{"compound": "gaseous OsO2F2", "system": "name: difluorodioxoosmium", "method": "CCSD(T)//ωB97X-D3(BJ)", "remark": "not checked against measurements", "ionisation energy (vertical) [eV]": 10.76, "adiabatic ionisation potential (AIP) [eV]": 10.46, "vertical electron affinity [eV]": 2.00, "EA_adiab [eV]": 3.07, "anion VDE [eV]": 3.76}
{"compound": "gaseous Al(SH)3", "system": "name: tris(sulfanyl)aluminium", "method": "B2GP-PLYP-D3(BJ)//ωB97X-D3(BJ)", "remark": "not checked against measurements", "ionisation energy (vertical) [eV]": 9.90, "adiabatic ionisation potential (AIP) [eV]": 9.42, "EA_adiab [eV]": 0.78, "anion VDE [eV]": 1.98}
{"compound": "gaseous GeCl(OH)3", "system": "name: chlorotrihydroxygermane", "method": "CCSD(T)//ωB97X-D3(BJ)", "remark": "not checked against measurements", "ionisation energy (vertical) [eV]": 12.02, "adiabatic ionisation potential (AIP) [eV]": 11.18, "EA_adiab [eV]": 0.73, "anion VDE [eV]": 3.17}
{"compound": "gaseous GaMeI", "system": "name: iodo(methyl)gallium", "method": "CCSD(T)//ωB97X-D3(BJ)", "remark": "not checked against measurements", "ionisation energy (vertical) [eV]": 7.63, "adiabatic ionisation potential (AIP) [eV]": 6.69, "EA_adiab [eV]": 2.14}